DFT results

[r²SCAN] Zr4TiTaN6 (space group Amm2): unit cell dimension a = 5.444 Å, length of lattice vector b = 3.110 Å, c-axis lattice parameter = 16.16 Å, density = 8.227 g/cm3, nearest-neighbor distance averaged over all atoms = 2.222 Å
[r²SCAN] trigonal In3Al9N2 (space group P-3m1): volume per atom = 17.3 Å^3/atom
[MACE-MPA-0 (machine-learned potential)] tetragonal Sn4LiKBr10 (space group I422): lowest Γ-point phonon frequency excluding acoustic modes (imaginary reported as negative) = -150.9 1/cm
[GGA-PBEsol] rhombohedral Pd6Se (space group R-3m), uniaxial strain ε = -1% along [1-100]: total energy per atom referenced to zero strain = -0.005 meV atom⁻¹, uniaxial stress (tension positive) = -0.130 GPa
[LDA] cubic ScBa3O (space group Pm-3m): volume per atom = 31.8 Å^3/atom
[GGA-PBEsol] CuAu-ordered GaInP2 (space group P-4m2), biaxially strained by +2.4% in the (001) plane (remark: doubtful): ε(0) = 14.7
[rVV10] orthorhombic CrBrI2 (space group Cmcm) (remark: not the ground state): effective mass of electrons = 0.63 m₀
[r2SCAN+D3(BJ)] triclinic C20H14F4O4 (space group P-1), at 2 gigapascals: distance from C to its farthest first-shell neighbor = 1.490 Å, ΔV/V_0 = -11.32 %
[vdW-DF2] monoclinic FeCrSr4O6 (space group C2/m), uniaxial strain ε = +1.6% along [001]: net magnetic moment μ = 0.17 μ_B/atom
[LDA] tetragonal CO2 (space group P42/mnm), at 1 gigapascals (remark: doubtful): reciprocal of the direction-averaged inverse hole effective mass = 2.423 m₀
[LDA] monoclinic MoZrTi2Se8 (space group C2/m), biaxially strained by +3% in the (100) plane: near-Fermi-level density of states (DOS, window half-width ≈ 0.4 eV) = 0.534 states/eV per atom, spin polarization P close to the Fermi level = 18.80 %, maximum local spin moment = 1.421 μ_B
[GGA-PBEsol] hexagonal Cd15Pt (space group P-6m2): lowest Γ-point phonon frequency excluding acoustic modes (imaginary reported as negative) = 39.05 1/cm
[PET-OMat-S (machine-learned potential)] orthorhombic ScB2C (space group Pmma): Hill-averaged shear modulus G_H = 120.6 GPa, modulus of elasticity (Hill average) = 292.9 GPa, Poisson's ratio (Voigt–Reuss–Hill average) = 0.215, longitudinal sound velocity v_l (polycrystalline) = 9.960 km s⁻¹, polycrystalline shear wave velocity = 6.004 km s⁻¹, elastic-constant Debye temperature T_D = 925.1 K
[MACE-MPA-0 (machine-learned potential)] hexagonal Ni3V4 (space group P6/mmm): E_form = -0.15 eV atom⁻¹
[GGA-PBEsol] tetragonal CuEuSCl (space group P4/nmm): net magnetic moment μ = 1.74 μ_B/atom
[rigid-ion Morse (force field)] tetragonal GeSiO4 (space group I41md), (001) in-plane biaxial strain of +3%, no out-of-plane cell relaxation: total energy per atom referenced to zero strain = 25.79 meV atom⁻¹, mean biaxial stress (tension positive) = 13.88 GPa
[EAM (force field)] orthorhombic Pd3Co5 (space group Pmm2): lowest Γ-point phonon frequency excluding acoustic modes (imaginary reported as negative) = 64.18 1/cm
[r2SCAN+rVV10] Ti3GeO (space group Pm-3m): near-Fermi-level density of states (DOS, window half-width ≈ 0.2 eV) = 0.706 states/eV per atom, spin polarization P close to the Fermi level = -19.28 %, maximum local spin moment = 0.622 μ_B
[r²SCAN] Zr2Nb5 (space group I4/mmm): density = 7.888 g/cm3, nearest-neighbor distance averaged over all atoms = 2.878 Å, unit cell dimension a = 3.337 Å, c-axis lattice parameter = 24.46 Å, ⟨d_NN⟩ (Zr site, 8-fold coordination) = 3.093 Å
[LDA] monoclinic CuAg7 (space group C2/m) (remark: doubtful: it includes the strain energy of another functional's geometry): structural energy difference relative to the P4/mmm form = 15.20 meV atom⁻¹
[SevenNet-0 (machine-learned potential)] tetragonal Al5CoCu4 (space group P4/mmm) (remark: doubtful: it relaxed to a cell whose proportions differ from the given one's by over 8%): E_form = -0.30 eV atom⁻¹
[PET-MAD-S 1.6 (machine-learned potential)] triclinic LiRbH2Br2Cl2 (space group P1): bulk modulus B_0 = 12 GPa
[r²SCAN] Co4CO (space group Fdd2), on the lattice of Co4CN: near-Fermi-level density of states (DOS, window half-width ≈ 0.4 eV) = 0.824 states/eV per atom, spin polarization P close to the Fermi level = -45.36 %, maximum local spin moment = 1.750 μ_B
[r²SCAN] tetragonal SnTl4Ca5 (space group P4/mmm): near-Fermi-level density of states (DOS, window half-width ≈ 0.2 eV) = 0.478 states/eV per atom
[GGA-PBEsol] rhombohedral SbGaCl6 (space group R-3): bulk modulus B_0 = 28 GPa
[r2SCAN+D3(BJ)-ATM] monoclinic C6H4Br2O2Se (space group Pc), at 2 gigapascals: theoretical bandgap energy = 3.05 eV
[MS-B86bl] cubic Mn3V (space group Pm-3m): E_form = 0.21 eV atom⁻¹
[LDA] monoclinic BiIn5Se9 (space group Cm): theoretical bandgap energy = 0.70 eV
[r2SCAN+D3(BJ)] monoclinic TiZrTe4 (space group P2/m), uniaxial strain ε = -1% along [001]: volume per atom = 28.6 Å^3/atom
[GGA-PBEsol] monoclinic Cu6Ag6RuCo3 (space group Pm): net magnetic moment μ = 0.33 μ_B/atom
[r²SCAN] cubic Np (space group Im-3m): near-Fermi-level density of states (DOS, window half-width ≈ 0.2 eV) = 3.239 states/eV per atom, mean magnitude of the group velocity on the Fermi surface = 3.008 10⁵ m/s
[GGA-PBEsol] tetragonal CuAu2As (space group P4/mmm): lowest Γ-point phonon frequency excluding acoustic modes (imaginary reported as negative) = -47.16 1/cm